Calculated properties

PtF3/Pt(111) / detailed balance with unit sticking on rev-vdW-DF2 (remark: this method missed its lab check on binding energies) / log10 of the desorption rate constant in s⁻¹ at 200 °C -18.1 / log10 of the desorption rate constant in s⁻¹ at 300 °C -11.8 / log10 of the desorption rate constant in s⁻¹ at 400 °C -7.5
hexagonal GaN, P–Fe complex (PN–FeGa), charge +1, spin 2, about C3v symmetry, nucleus: Fe with 3 N at 1.91 Å and 1 P at 2.22 Å, part of the defect and with the most spin / DFT-HSE06 (remark: transition-metal guests' couplings missed their lab check; may be spin-contaminated; the orbital term is left out, and may be large) / principal component of the ⁵⁷Fe hyperfine tensor (smallest in absolute value) -7.70 MHz / principal component of the ⁵⁷Fe hyperfine tensor (second largest in magnitude) -7.70 MHz / largest-magnitude principal value of the ⁵⁷Fe hyperfine tensor -16.8 MHz / core-electron contribution to the iron-57 contact hyperfine constant -30.0 MHz
c-Si, Cl–Se complex (Cl_{i}–Se_{Si}), charge 0, spin 1/2, about Cs symmetry, nucleus: Si with 4 Si at 2.35 to 2.36 Å, 4.65 Å from the atom with the most spin, mean of 2 alike / DD-PBE0 on HSE06 geometries (remark: probably depends on the cell's size; sensitive to the k-mesh; the isotropic part lacks core polarization) / A_iso(²⁹Si) -22.4 MHz / A_dip(²⁹Si) (A∥ = A_iso + 2A_dip) -0.16 MHz
gas-phase reaction Si(CH3)(OH)3 + H2O → Si(OH)4 + CH4 / CCSD(T)//ωB97X-D3(BJ) (remark: the same calculation in ωB97M-V missed its lab check on activation energies) / H(TS) − H(separated reactants) at 298 K on the singlet (S = 0) surface 162.5 kJ/mol
CHC(O)CC(CH)O/Ir(100) / rev-vdW-DF2 / adsorbate net charge from Bader charge analysis -0.73 e / ΔΦ upon adsorption (1 adsorbate per 1.19 nm²) 0.60 eV / maximum harmonic vibrational wavenumber of the adsorbate 2994 1/cm
α-quartz SiO2(0001), geminal silanol density 9.7 nm⁻², loaded with 5.6 nm⁻² HF, one impact of a neutral 25 eV Ar atom, incident along the normal, aimed at a point 0.1 Å from the highest Si atom, on a line that passes 0.63 Å from O 3.1 Å above the top and 0.63 Å from H 2.6 Å above the top, slab at 0 K, at the moment of the greatest force on the projectile / PBEsol on r2SCAN geometries (remark: not checked against measurements; one trajectory, not a mean) / potential energy referenced to the undisturbed surface and a distant projectile 6.58 eV
BH3* dissociating to BH2* + H* on Ru(10-15) at 2.4 Me-amd/nm², 1.69 nm² cell, Me-amd: N,N'-dimethylacetamidinate / harmonic transition-state theory on RPBE//rev-vdW-DF2 (remark: any barrier to entering the layer is left out) / log10(sr) at 300 °C, with sr the reactive sticking coefficient without blocking by the layer 0.0
wurtzite AlN (space group P63mc), C on N's site next to Zn on Al's site, charge -1, spin 1/2, about C3v symmetry, nucleus: Zn with 3 N at 2.00 Å and 1 C at 2.12 Å, part of the defect, 2.12 Å from the atom with the most spin / DD-PBE0 on HSE06 geometries / CQ(⁶⁷Zn) 30.4 MHz / local spin population from Voronoi analysis 0.107 electrons
single Si vacancy in the near-interface region of SiO2 on (111)-oriented Si, 8.0 Å into Si from interface 1, 4-fold Si-coordinated site / DFT-r2SCAN (remark: one site in one model; the same calculation in HSE06 missed its lab check) / effective correlation energy U_eff at charge state +1 0.18 eV
amorphous oxide of In and Ga in the atomic ratio 2:1, In atom (bonded to 6 O and 1 H; to 7 O without the defect; 2.31 Å from the defect) at an O vacancy with one H 4.1 Å away (charge -1; as H on metal; the missing O was bonded to 1 In and 2 Ga; the metals nearest to the vacant site are In at 1.6 Å, In at 1.6 Å, In at 2.9 Å, In at 3.2 Å and Ga at 3.5 Å) / DFT-r2SCAN (remark: not checked against measurements; a learned potential made the glass; metals trap two of the electrons, and in HSE06 such forms are almost never as stable as charge +1; without the cell's charged background, about 0.2 eV higher per unit of positive charge; with the core hole its sign may differ) / initial-state chemical shift of the In 1s binding energy from its mean in the defect-free film -0.05 eV / initial-state In 1s core-level binding energy shift relative to the same atom in the defect-free structure -0.09 eV
a Ge dangling bond (backed by three Ge) near the interface of GeO2 on Ge(001), 1.5 Å into the Ge from interface 2, total charge -1, reaction: Ge-H + H in a bond of the channel → bare Ge + H2 / DFT-HSE06 (remark: one path at one site in one model; the bonds that change differ from those named; may include a change elsewhere in the stack; the products have a lower arrangement; not checked against measurements) / activation energy for the reverse reaction, Ea,r 1.40 eV / reaction energy (negative = exothermic) -0.06 eV
bare anatase TiO2(001), etch step CH3Cl(g) → CH3 (on 1 O) + Cl (on 1 Ti), with the surface's Ti-O parted (CH3Cl breaking its C-Cl bond), 1.28 nm² cell / RPBE//r2SCAN+rVV10 (remark: not checked against measurements; the surface is metastable, as it has a lower form) / adsorption energy E_ads prior to reaction, with negative values for exothermic adsorption 0.02 eV / energy of the product relative to the separated reactants -0.73 eV
p(2×2) asymmetric-dimer reconstruction of clean Ge(100), C atom (in C6H18N3Ti; bonded to 3 H and N; one of 6 alike) of the adsorbed product of the step Ti(NMe2)4 → Ti(NMe2)3* + NMe2*, surface coverage 0.78 nm⁻² / r2SCAN ΔSCF on r2SCAN+rVV10 geometries (remark: its lab check passed, but had no case like this; the product may have lower forms) / C 1s core-level binding energy (CLBE, from the surface's pre-adsorption vacuum level, aligned to one measured peak) 290.65 eV
gaseous Ta(OH)3, name: trihydroxotantalum / binary-encounter-Bethe (BEB) theory on G0W0 levels//ωB97X-D3(BJ) (remark: not checked against measurements) / total ionization cross section at an incident electron energy of 50 eV 11.9 Å² / total ionization cross section at an incident electron energy of 70 eV 12.5 Å² / total ionization cross section at an incident electron energy of 100 eV 12.2 Å² / total ionization cross section at an incident electron energy of 200 eV 9.88 Å² / total ionization cross section at an incident electron energy of 500 eV 5.95 Å² / total ionization cross section at an incident electron energy of 1000 eV 3.65 Å²
bixbyite In2O3, vacancy–N complex (VO–NO), total magnetic moment 1 μB for q = +2 and 0 μB for q = +1, metastable configuration at q = +1 / HISS (remark: one charge is never the lowest (negative U); such values missed their lab check) / E(q = +2, Req of q = +1) − E(q = +2, Req of q = +2) 1.18 eV / S (q = +2, from the q = +1 geometry) 41 / energy of the effective phonon mode at charge +2, 1D configuration coordinate for the +2/+1 transition 25 meV / E(q = +1, Req of q = +2) − E(q = +1, Req of q = +1) 1.16 eV / S (q = +1, from the q = +2 geometry) 32 / energy of the effective phonon mode at charge +1, 1D configuration coordinate for the +2/+1 transition 33 meV
PH3 on the fluorinated (0001) surface of wurtzite ZnO, bridging F density 5.6 nm⁻², molecularly adsorbed at 0.92 per nm² / r2SCAN+rVV10 (remark: the slab has an unscreened polarization field; a bond of the surface opens) / deformation energy of the surface 0.46 eV / adsorbate strain energy (distortion/interaction analysis) 0.10 eV / adsorbate-surface interaction energy relative to the deformed fragments -1.47 eV / E_ads,nl (nonlocal dispersion part of the adsorption energy) -0.18 eV / ΔZPE_ads 0.09 eV / maximum harmonic frequency of the adsorbate 2501 1/cm